Computed values

According to r²SCAN, germanium nitride in I-43d, #220 has a specific heat capacity at constant volume c$_V$ (T = 298 K) of 0.416 kJ/(kg K). According to r²SCAN, boron oxide-II has a specific heat capacity at constant volume c$_V$ (T = 298 K) of 0.797 kJ/(kg K). At the r²SCAN+U level, CrO$_3$Ti in P1, #1 shows a specific heat capacity at constant volume c$_V$ (T = 298 K) of 0.619 kJ/(kg K). At the r²SCAN level, hexalithium uranate in R-3m, #166 shows a specific heat capacity at constant volume c$_V$ (T = 298 K) of 0.631 kJ/(kg K). According to r²SCAN+U+rVV10, vanadium(III) chloride in P-1, #2 has a specific heat capacity at constant volume c$_V$ (T = 298 K) of 0.576 kJ/(kg K). According to r²SCAN, N$_3$PSr$_2$ in Cmce, #64 has a specific heat capacity at constant volume c$_V$ (T = 298 K) of 0.438 kJ/(kg K). According to r²SCAN+U, C$_6$Ca$_3$FeMg$_2$O$_{18}$ in P-1, #2 has a specific heat capacity at constant volume c$_V$ (T = 298 K) of 0.794 kJ/(kg K). According to r²SCAN, CuGe$_4$O$_{12}$Y$_2$ in P-1, #2 has a specific heat capacity at constant volume c$_V$ (T = 298 K) of 0.481 kJ/(kg K). According to r²SCAN, ErLiSe$_2$ in R-3m, #166 has a specific heat capacity at constant volume c$_V$ (T = 298 K) of 0.288 kJ/(kg K). According to r²SCAN+U, B$_2$Ba$_2$FeO$_6$ in P-1, #2 has a specific heat capacity at constant volume c$_V$ (T = 298 K) of 0.429 kJ/(kg K). At the r²SCAN level, SrBr$_2$·H$_2$O in Pnma, #62 shows a specific heat capacity at constant volume c$_V$ (T = 298 K) of 0.425 kJ/(kg K). According to r²SCAN+rVV10, Ba2HfTe2S2 in I4/mmm has a specific heat capacity at constant volume c$_V$ (T = 298 K) of 0.216 kJ/(kg K).